DFT results

Ba2Cu2PaS5 in C2/m; DFT (r2SCAN); number of electrons in occupied 5p states per Ba atom 6.0; DOS-weighted average of E − E$_{VBM}$ over occupied Ba 5p states -14.13 eV; number of electrons in occupied 3d states per Cu atom 9.7; DOS-weighted average of E − E$_{VBM}$ over occupied Cu 3d states -3.27 eV; number of electrons in occupied 6d states per Pa atom 2.8; number of electrons in occupied 5f states per Pa atom 1.8
Mg4AuSn2 in Cmmm; DFT (r2SCAN); number of electrons in occupied 5d states per Au atom 9.8; gold 5d band centre (filled states only, Fermi level at zero) -5.01 eV; number of electrons in occupied 5s states per Sn atom 1.8; tin 5s band centre (filled states only, Fermi level at zero) -7.20 eV; number of electrons in occupied 5p states per Sn atom 3.7; tin 5p band centre (filled states only, Fermi level at zero) -2.53 eV
TbNiAl in P-62m; DFT (r2SCAN); number of electrons in occupied 5d states per Tb atom 2.3; terbium 5d band centre (filled states only, Fermi level at zero) -2.26 eV; number of electrons in occupied 3d states per Ni atom 8.9; nickel 3d band centre (filled states only, Fermi level at zero) -1.94 eV; number of electrons in occupied 3p states per Al atom 2.3; aluminum 3p band centre (filled states only, Fermi level at zero) -2.64 eV
Ru$_{3}$AlGe$_{2}$ in Cmmm; DFT (r2SCAN); number of electrons in occupied 4d states per Ru atom 7.6; ruthenium 4d band centre (filled states only, Fermi level at zero) -2.52 eV; number of electrons in occupied 3p states per Al atom 1.9; aluminum 3p band centre (filled states only, Fermi level at zero) -4.37 eV; number of electrons in occupied 4s states per Ge atom 1.2; germanium 4s band centre (filled states only, Fermi level at zero) -9.92 eV
ZrPtGa$_{5}$ in P4/mmm; DFT (r2SCAN); number of electrons in occupied 4d states per Zr atom 3.3; zirconium 4d band centre (filled states only, Fermi level at zero) -3.05 eV; number of electrons in occupied 5d states per Pt atom 8.9; platinum 5d band centre (filled states only, Fermi level at zero) -4.83 eV; number of electrons in occupied 4s states per Ga atom 1.1; gallium 4s band centre (filled states only, Fermi level at zero) -7.12 eV
BaSrGaGe in Amm2; DFT (r2SCAN); number of electrons in occupied 4s states per Ge atom 1.5; germanium 4s band centre (filled states only, Fermi level at zero) -7.76 eV; number of electrons in occupied 4p states per Ge atom 3.6; germanium 4p band centre (filled states only, Fermi level at zero) -1.60 eV
Fr2TlFeO4 in No. 82; r2SCAN+U; number of electrons in occupied 2p states per O atom 5.1; DOS-weighted average of E − E$_{VBM}$ over occupied O 2p states -1.71 eV
Sc$_{11}$Pd$_{4}$Ag$_{9}$ in Cmmm; DFT (r2SCAN); number of electrons in occupied 3d states per Sc atom 1.8; scandium 3d band centre (filled states only, Fermi level at zero) -1.90 eV; number of electrons in occupied 4d states per Pd atom 9.3; palladium 4d band centre (filled states only, Fermi level at zero) -3.76 eV; number of electrons in occupied 4d states per Ag atom 9.7; silver 4d band centre (filled states only, Fermi level at zero) -5.22 eV